Computed values

rhombohedral Y₄PtZn₂Al in R3̄m, rhombohedral, (112̄0) face, 9.9 Å thin film by r2SCAN+SOC -> calculated energy gap 0.00 eV
tetragonal magnesium selenate in I4̄, tetragonal, (100) face, 13.5 Å thin film by vdW-DF3-opt1 -> calculated smallest direct gap 3.372 eV